Simulation summary

AlB4P3As2 (space group No. 160), substitutional antimony on the phosphorus site (site 1 of 3), 1/12 substitution; r2SCAN; length of lattice vector a 3.424 angstrom; length of lattice vector c 42.64 angstrom; doped-site bond distance d_avg, averaged over the 4 nearest neighbours 2.217 angstrom; per-atom volume change ΔV/V0 2.233 %
Ge2Sb4STe7 (space group Pm), neutral Ge-on-Te antisite (site 6 of 7), 28-atom cell, from the pure elements; r2SCAN (remark: doubtful: it includes the strain energy of another functional's geometry); formation energy E_f 1.26 eV
Rh7Ir (space group No. 225), neutral vacant iridium site, in the rhodium-rich limit, using a cell of 32 atoms; r2SCAN+D3(BJ); formation energy E_f 1.84 eV
CuNiY(1 1 0) surface (space group No. 51), slab thickness = 9.4 Å; WC (remark: doubtful); electronic density of states near the Fermi level (within about 0.2 eV) 0.624 states/eV per atom
Fe5Ge3 (space group No. 193); r2SCAN; electronic density of states near the Fermi level (within about 0.4 eV) 0.678 states/eV per atom; spin polarization near the Fermi level -51.73 %; highest spin magnetic moment among all atomic sites 2.845 Bohr magnetons [observed: Fe5Ge3 (B8_2, P63/mmc): ordered moment 2.4 μB (for Fe, 0 K, 2c site)]
Co2Pd2Ni5 (space group C2/m); EAM (force field); shear modulus (VRH average) 58.80 GPa; VRH-averaged elastic modulus E 157.2 GPa; Hill-averaged Poisson ratio 0.336; speed of sound (longitudinal, polycrystalline) 4.978 km/s; polycrystalline transverse sound velocity 2.471 km/s; Debye temperature (elastic) 361.1 K
MoTaSi2C4(11-20) surface (space group No. 156), slab thickness = 6.3 Å; r2SCAN+SOC (remark: doubtful: it includes the strain energy of another functional's geometry); surface energy 2.15 J/m^2
α-MoNiO4, substitutional niobium on the molybdenum site (site 1 of 2), 1/4 substitution; vdW-DF2; total magnetization of the cell 7 Bohr magnetons; highest spin magnetic moment among all atomic sites 1.516 Bohr magnetons
AlNaAsO4F(0 1 0) surface (space group No. 15), slab thickness = 8.5 Å; r2SCAN; calculated bandgap energy 0.46 eV
RhZrAs(10-10) surface (space group No. 189), slab thickness = 5.7 Å; r2SCAN (remark: doubtful: the cells may differ in a second way, such as a distortion that only some of them made, so their differences needn't come from the stated change); surface energy 1.97 J/m^2
Sc2YO4 (space group No. 63), neutral oxygen interstitial, 42-atom supercell, referenced to the pure elements; LDA (remark: doubtful: it includes the strain energy of another functional's geometry); formation energy E_f -3.55 eV
Co3Rh (space group No. 123); N12; E_f 0.07 eV/atom
AlWTaTi(1 1 0) surface (space group No. 216), slab thickness = 4.5 Å; r2SCAN+SOC; electronic density of states near the Fermi level (within about 0.2 eV) 1.067 states/eV per atom
HfSTe, Sn substituting for Hf (12-fold site) in a sheet, 1 in 12; r2SCAN (remark: doubtful); workfunction 5.14 eV
HfTe3 (space group No. 11), substitutional tin on the hafnium site, Sn doping level: 12.5%; HSE06 (remark: doubtful); electronic density of states near the Fermi level (within about 0.4 eV) 0.312 states/eV per atom
CoPTe (space group Pca21); PBEsol; B0 139 GPa